Calculated properties

## Sr3LaScAs4 [P21/m]
r2SCAN results
ΔH$_f$: -1.5 eV per atom

## CoMn$_3$Sb$_5$ [P6$_3$/mmc, hexagonal]
r2SCAN+rVV10 results
density ρ: 6.94 g/cm³
energy above the lowest-energy combination of other phases: 273 meV per atom
E$_{coh}$: 3.20 eV per atom
density of states at the Fermi level: 0.45 per eV per atom

## Mn$_5$Ni$_3$Mg$_4$O$_{16}$ [P2/m, monoclinic]
r2SCAN+U results
rigidity modulus: 85 GPa
Young's modulus of elasticity: 212 GPa

## Cu$_6$Pt$_3$Pd [P2$_1$/m, monoclinic]
r2SCAN+DMFT at 600 K with a fixed double counting, paramagnetic results
band gap of the paramagnetic state from DMFT: 0.0 eV
m*/m$_{band}$ (DMFT): 1.00